A (001) slab of orthorhombic BaRhIn₂ (Cmcm) (film thickness 8.0 Å) was studied in DFT (PBEsol), where its surface energy σ equals 0.90 J m⁻².
monoclinic BiSbSi₂O₇ (C2) was studied in vdW-DF-C09 (remark: doubtful: it relaxed to a cell whose proportions differ from the given one's by over 8%), where its enthalpy of formation equals -2.19 eV atom⁻¹.
Within DFT-LDA, MnCo4Ga5 (P4/mmm) is found to have an electronic density of states near the Fermi level (within about 0.2 eV) of 0.508 states/eV per atom, a spin polarization near the Fermi level of -1.83 % and a highest spin magnetic moment among all atomic sites of 2.326 Bohr magnetons.
Within MACE-MPA-0 (machine-learned potential), trigonal HfPdNiAl (P3̄m1) is found to have a shear modulus (VRH average) of 59.00 GPa, an E_VRH of 157.3 GPa, an elastic tensor component C11 of 237.2 GPa, an elastic tensor component C12 of 112.6 GPa, an elastic tensor component C13 of 107.2 GPa and an elastic tensor component C33 of 288.3 GPa.
A (110) slab of tetragonal MgLa₃Al₂ (P4/mmm) (film thickness 10.6 Å) was studied in WC, where its electron work function equals 2.10 eV.
The neutral silver vacancy (V_{Ag}) (next to 7 Ag, 2 Au and 3 Pd) in monoclinic PdAuAg₄ (C2/m) (36-site supercell, all Δμ = 0 relative to the elemental phases) was studied in r2SCAN meta-GGA, where its formation energy equals 0.92 eV.
Within HISS, hexagonal Ag₂In (P6̄2m) (remark: doubtful: the k-mesh, or the interpolation on it, may be too coarse) is found to have an electronic density of states near the Fermi level (within about 0.4 eV) of 0.255 states/eV per atom.
Within PET-OMAD-S (machine-learned potential), rhombohedral Al₄HfZr₂C₆ (R3̄m) is found to have a bulk modulus B of 193 GPa.
Within DFT-LDA, tetragonal RhPd₅ (P4/mmm) is found to have an electronic density of states near the Fermi level (within about 0.2 eV) of 2.046 states/eV per atom.
A neutral S-on-Se antisite (site 2 of 3) in Hf2Ta2S5Se3 (P3m1) (36-atom cell, from the pure elements) was studied in GAM (remark: doubtful: it includes the strain energy of another functional's geometry), where its formation energy equals -0.60 eV.
Within r2SCAN meta-GGA, the neutral tantalum vacancy (V_{Ta}) in orthorhombic TaTi₃C₄ (Cmmm) (48-site supercell, all Δμ = 0 relative to the elemental phases) (remark: doubtful) is found to have a formation energy of 7.90 eV.
Within DFT (PBEsol), monoclinic Mg₃CdHgSeTe₄ (Cm) is found to have an enthalpy of formation of -0.63 eV atom⁻¹.